{"compound": "Ti2Se3", "space_group": "No. 167", "system": "+1% biaxial strain in the (0001) plane", "method": "GFN1-xTB (tight binding)", "density of states within about 0.2 eV of the Fermi level [states/eV per atom]": 4.019, "energy relative to the unstrained cell [meV/atom]": 1.296, "mean in-plane stress, positive in tension [GPa]": 1.046}
{"compound": "InFeBr6", "space_group": "No. 2", "method": "r2SCAN meta-GGA", "remark": "doubtful: the result may have an error that comes from the set-up or the analysis", "largest spin moment on one atom [μB]": 3.937}
{"compound": "ScInO3", "space_group": "Pmn21", "method": "evGW0@r2SCAN", "calculated band gap [eV]": 3.76}
{"compound": "CaZnSbH", "space_group": "No. 166", "method": "r2SCAN meta-GGA", "hole mass (harmonic mean over directions) [m_e]": 0.179}
{"compound": "YPd2As2", "space_group": "No. 164", "method": "optB88-vdW", "density of states within about 0.2 eV of the Fermi level [states/eV per atom]": 0.638}
{"compound": "Ti3Mn2Pd", "space_group": "No. 123", "method": "DFT (PBEsol)", "bulk modulus [GPa]": 191}
{"compound": "dolomite CaMgC2O6", "method": "AFQMC", "cohesive energy [eV/atom]": 5.840}
{"compound": "BeCd3Se2Te2", "space_group": "No. 42", "method": "r2SCAN meta-GGA", "static dielectric constant": 10.5}
{"compound": "ScPdCuSn", "space_group": "No. 216", "method": "HSE12s", "elastic constant C44 [GPa]": 70.84, "Poisson's ratio (Hill average)": 0.360}
{"compound": "Ti4RuAlC2", "space_group": "No. 187", "method": "DFT (PBEsol)", "volume [Å³ per atom]": 12.9}
{"compound": "La2NiZn", "space_group": "No. 38", "system": "+3% biaxial strain in the (001) plane, other dimensions held", "method": "r2SCAN meta-GGA", "lowest optical phonon at the zone centre (negative if imaginary) [cm⁻¹]": 31.44}
{"compound": "Mg2CdZnS4", "space_group": "No. 160", "method": "SevenNet-l3i5 (machine-learned potential)", "elastic constant C44 [GPa]": 15.73, "Poisson's ratio (Hill average)": 0.350, "longitudinal speed of sound in a polycrystal [km/s]": 5.069, "transverse speed of sound in a polycrystal [km/s]": 2.437, "elastic Debye temperature [K]": 286.4}
{"compound": "CdZnSSe", "space_group": "P3m1", "system": "-0.8% biaxial strain in the (0001) plane", "method": "PET-MAD-S 1.6 (machine-learned potential)", "lowest optical phonon at the zone centre (negative if imaginary) [cm⁻¹]": 26.44}
{"compound": "In2BAl2N5", "space_group": "No. 160", "method": "r2SCAN meta-GGA", "remark": "doubtful", "mean electronic relative permittivity": 5.777, "long-wavelength refractive index (mean over directions)": 2.404}
{"compound": "NaBrF2", "space_group": "No. 194", "method": "HSE06 hybrid DFT", "calculated smallest direct gap [eV]": 3.289, "hole mass (harmonic mean over directions) [m_e]": 1.336}
{"compound": "B2NP", "space_group": "No. 26", "system": "+3.6% biaxial strain in the (001) plane", "method": "DFT (PBEsol)", "calculated smallest direct gap [eV]": 0.734}